Calculated properties

Calculations on Y(SeO3)F (space group #11) with r2SCAN yield an αe of 5.25, an electron polaron stabilization energy of 309 meV, a hole Fröhlich coupling constant of 6.82 and an averaged LO-phonon energy ELO of 54 meV.
With r2SCAN, we obtain for AgInSiS4 (space group #82) (T = 300 K) an ω at 50% κph accumulation (100 nm grains) of 35 cm-1 and an ω at 90% κph accumulation (100 nm grains) of 83 cm-1.
Calculations on electron transport in BaAsF (space group #63) with r2SCAN+SOC (remark: The undoped crystal's own electrons and holes change the coefficient by 10 μV/K or more up to 10²¹ per cm³ at 300 K, up to 10²¹ at 600 K and up to 10²¹ at 900 K, and the second set's often at heavier doping and lower temperature too. Those values, of which some even have their sign reversed, hang on the overlap, and on giving electrons and holes the same relaxation time. r2SCAN can close a real gap. HSE06 gives these bands no gap) yield a thermoelectric power at room temperature and a carrier density of 1e+18 cm⁻³ of -2 uV/K, a thermoelectric power at room temperature and a carrier density of 1e+19 cm⁻³ of -2 uV/K, a thermoelectric power at room temperature and a carrier density of 1e+20 cm⁻³ of -5 uV/K and a thermoelectric power at room temperature and a carrier density of 1e+21 cm⁻³ of -2 uV/K.
Calculations on holes in PdAu2F6 (space group P-1) with r2SCAN+SOC (remark: The undoped crystal's own electrons and holes change the coefficient by 10 μV/K or more up to 10²⁰ per cm³ at 600 K and up to 10²¹ at 900 K, and the second set's often at heavier doping and lower temperature too. Those values, of which some even have their sign reversed, hang on the gap, and on giving electrons and holes the same relaxation time. r2SCAN usually makes a gap too narrow. HSE06 gives these bands a gap of 1.90 eV; The holes are so heavy that they may hop rather than move in bands, which the calculation assumes) yield a thermoelectric power at room temperature and a carrier density of 1e+18 cm⁻³ of 726 uV/K, a thermoelectric power at room temperature and a carrier density of 1e+19 cm⁻³ of 530 uV/K, a thermoelectric power at room temperature and a carrier density of 1e+20 cm⁻³ of 335 uV/K and a thermoelectric power at room temperature and a carrier density of 1e+21 cm⁻³ of 162 uV/K.
Calculations on LaSi3N5 (space group #19) with r2SCAN (remark: without LO-TO splitting) yield a highest-frequency Γ mode without LO–TO splitting of 1195 cm-1.
Calculations on W7MoSe16 (space group P-6m2) with r2SCAN+rVV10 and r2SCAN yield a wavenumber of the most intense infrared band of 248 cm-1, an intensity of the strongest IR band of 107 km/mol, a total infrared absorption intensity of 323 km/mol and a max. polar LO freq. of 334 cm-1.
Calculations on Zr2TiNi4Sb4 (space group #121) with r2SCAN yield a first moment of the normalized zirconium partial phonon density of states of 189 cm-1, a first moment of the normalized titanium partial phonon density of states of 221 cm-1, a first moment of the normalized nickel partial phonon density of states of 198 cm-1 and a first moment of the normalized antimony partial phonon density of states of 145 cm-1.
Calculations on GdZnAsO (space group #129) (T = 300 K) with r2SCAN yield an ω at 50% κph accumulation (100 nm grains) of 77 cm-1 and an ω at 90% κph accumulation (100 nm grains) of 386 cm-1.